Computed values

- AuRbS3Si (C2/m, no. 12): r²SCAN+rVV10 m_e* along b 0.20 m_e, conduction-band effective mass along c 0.47 m_e, electron effective mass perpendicular to the bc plane 2.1 m_e
- Ba2Ho(BO3)2Cl (P21/m): DFT-r2SCAN electron effective mass along a direction 2° from [001] 0.77 m_e, conduction-band effective mass 2° off the bc-plane normal 1.2 m_e, m_e* along b 1.4 m_e
- Na5O6Os (C2/m, no. 12): DFT-r2SCAN electron mass 11° off the [10−1] direction 2.3 m_e, electron mass 12° off the [101] direction 5.5 m_e, m_e* along b 9.4 m_e
- C10H16O (P21, no. 4): r²SCAN+rVV10 m_e* along b 7.7 m_e, electron mass 8° off the [10−1] direction 16 m_e
- Cl7Cs2KSn2 (I4/mmm, no. 139): r²SCAN+rVV10 in-plane (ab) electron effective mass 0.25 m_e, conduction-band effective mass along c 8.4 m_e
- C2H8Cl5Hg2N (P21/c, no. 14): r²SCAN+rVV10 conduction-band effective mass 16° off the bc-plane normal 0.60 m_e, electron effective mass along a direction 16° from [001] 0.82 m_e, m_e* along b 1.0 m_e
- AgHgNiF6 (C2/c): r²SCAN+U electron mass 20° off the [10−1] direction 1.1 m_e, electron mass 8° off the [101] direction 8.2 m_e
- AcBr2H (P63/mmc, no. 194): r²SCAN+rVV10 in-plane (ab) electron effective mass 0.60 m_e, conduction-band effective mass along c 3.3 m_e
- SrScBS4 (P21/m): DFT-r2SCAN m_e* along b 0.80 m_e, electron effective mass along a direction 17° from [001] 0.90 m_e, conduction-band effective mass 17° off the bc-plane normal 2.7 m_e
- AgAl3As2Te2 (P-4m2, no. 115): r²SCAN+rVV10 in-plane (ab) electron effective mass 0.28 m_e, conduction-band effective mass along c 11 m_e
- CsBrF2 (Pnma): DFT-r2SCAN m_e* along b 2.7 m_e, conduction-band effective mass along a 2.7 m_e, conduction-band effective mass along c 7.2 m_e
- P5Y (P21/m, no. 11): DFT-r2SCAN conduction-band effective mass 19° off the bc-plane normal 0.34 m_e, electron effective mass along a direction 19° from [001] 0.45 m_e, m_e* along b 1.1 m_e
- FrAl2F7 (P2/m): DFT-r2SCAN m_e* along b 0.44 m_e, electron effective mass along [101] 0.47 m_e, electron mass 13° off the [10−1] direction 0.53 m_e
- colquiriite-type AlF6LiSr: DFT-r2SCAN in-plane (ab) electron effective mass 0.59 m_e, conduction-band effective mass along c 0.60 m_e
- CdCsTe3Y (Cmcm, no. 63): r²SCAN+rVV10 conduction-band effective mass along a 0.25 m_e, conduction-band effective mass along c 1.4 m_e, m_e* along b 2.7 m_e
- CsTe2U (P63/mmc, no. 194): r²SCAN+rVV10 in-plane (ab) electron effective mass 0.34 m_e, conduction-band effective mass along c 44 m_e